Computed values

| Crystal | Symmetry | Case | Functional | Remark | Result |
|---|---|---|---|---|---|
| In2GaSb3 | Imm2 | +2.4% uniaxial strain along [100] | GGA-PBEsol | doubtful: the gap is so narrow that the bands may be crossed or inverted | calculated lowest direct band-gap energy E$_{dir}$ 0.046 eV |
| Au4 Cu1 In2 Sn1 | No. 25 | under 8 GPa | r²SCAN | - | longest In–neighbour distance in the first coordination sphere 3.628 angstrom; volume change -7.592 % |
| Co1 Ge2 Ni1 | No. 31 | -2% isotropic strain within the (001) plane | GGA-PBE | - | mean atomic volume 13.2 Å^3/atom |
| Al2 In1 N6 Sc3 | No. 2 | ordering with P$\bar{1}$ symmetry, 43% of pairs unlike | PBE0 | - | calculated E$_{g}$ 3.32 eV |
| Ge1 Si5 | No. 12 | +2.4% isotropic strain within the (100) plane | GGA-PBE | doubtful: so small a gap may close between the k-points | calculated E$_{g}$ 0.05 eV |
| C1 Si7 | No. 6 | - | r²SCAN | - | mass per unit volume 2.499 g/cm³; mean nearest-neighbour distance 2.137 angstrom; a 6.038 angstrom; unit cell dimension b 3.623 angstrom; c lattice constant 6.338 angstrom; β (conventional cell) 90.40 degrees |
| Ba2 La1 O6 Sb1 | No. 12 | - | GGA-PBEsol | - | mean atomic volume 16.0 Å^3/atom |
| Cd1 Ge2 O4 Zn1 | No. 6 | - | MACE-MPA-0 (machine-learned potential) | - | heat of formation -1.21 eV atom⁻¹ |